DFT results

diamond cubic Si, complex of Au on a lattice site and interstitial C (Au_{Si}–Cᵢ), charge -2, spin 1/2, about Cs symmetry, nucleus: Si with 1 C at 1.86 Å, 3 Si at 2.30 to 2.49 Å and 1 Au at 2.42 Å, 1.86 Å from the atom with the most spin | DD-PBE0 on HSE06 geometries (remark: another electronic state than HSE06's) | net spin on the atom (in its Voronoi cell) 0.016 electrons
4H-SiC (P63mc), B on C's site next to interstitial C, 4H polytype, charge 0, spin 1/2, on the quasi-cubic site of C, about Cs symmetry, nucleus: C with 4 Si at 1.84 to 1.91 Å, 2.62 Å from the atom with the most spin, mean of 2 alike | r²SCAN on HSE06 geometries (remark: this charge is never the stable one) | net spin on the atom (in its Voronoi cell) 0.028 electrons